Simulation summary

KNaBi2Ti4O12 (Amm2) by HSE06 -> calculated energy band gap 4.4 eV
Ba4Sn11RuO16 (P1) by HSEsol -> calculated energy band gap 1.6 eV